Computed values

[SevenNet-l3i5 (machine-learned potential)] CdGeO6Zn3 (R3m): lowest optical phonon at the zone centre (negative if imaginary) = 40.51 cm⁻¹